{"formula": "thermal ALD of Mo on Mo(110) from MoCl5, then O2, then NH3", "case": "doses: 10 Pa for 2 s then 100 Pa for 10 s then 100 Pa for 10 s, with 5 s purges", "xc": "a mean-field microkinetic model on r2SCAN+rVV10//rev-vdW-DF2 (worse than guessing on published processes)", "remark": "this model missed its lab check; saturation is unsure, as dense layers rebuild the surface; no growth of Mo, with solid MoO2 favoured; that may be false, as this functional puts deposition too far uphill", "net Mo GPC at 100 °C [atoms/nm²]": 0.00, "net Mo GPC at 200 °C [atoms/nm²]": 0.00, "net Mo GPC at 300 °C [atoms/nm²]": 0.00, "net Mo GPC at 400 °C [atoms/nm²]": 0.00}
{"formula": "thermal ALD of MoSi2 on Si-terminated tetragonal MoSi2(112) from Mo(N(CH3)2)4, then Si3H8", "case": "doses: 10 Pa for 2 s then 100 Pa for 10 s, with 5 s purges", "xc": "a mean-field microkinetic model on RPBE//rev-vdW-DF2 (worse than guessing on published processes)", "remark": "this model missed its lab check; growth from the precursor alone may be false; the model has no sink for the precursor's carbon, so any that stays limits growth; saturation is unsure, as dense layers rebuild the surface; no growth of MoSi2; that may be false, as this functional puts deposition too far uphill", "net Mo GPC at 100 °C [atoms/nm²]": 0.00, "net Si GPC at 100 °C [atoms/nm²]": 0.00, "net Mo GPC at 200 °C [atoms/nm²]": 0.00, "net Si GPC at 200 °C [atoms/nm²]": 0.00, "net Mo GPC at 300 °C [atoms/nm²]": 0.00, "net Si GPC at 300 °C [atoms/nm²]": 0.00}
{"formula": "thermal ALD of Mo3Si on Si-terminated Mo3Si(110) from MoH2Cp2, then SiH4, then H2", "case": "doses: 10 Pa for 2 s then 100 Pa for 10 s then 100 Pa for 10 s, with 5 s purges", "xc": "a mean-field microkinetic model on RPBE//rev-vdW-DF2 (worse than guessing on published processes)", "remark": "this model missed its lab check; growth from the precursor alone may be false; the model has no sink for the precursor's carbon, so any that stays limits growth; no growth of Mo3Si, with solid SiC favoured; that may be false, as this functional puts deposition too far uphill", "net Mo GPC at 300 °C [atoms/nm²]": 0.00, "net Si GPC at 300 °C [atoms/nm²]": 0.00, "net Mo GPC at 400 °C [atoms/nm²]": 0.00, "net Si GPC at 400 °C [atoms/nm²]": 0.00}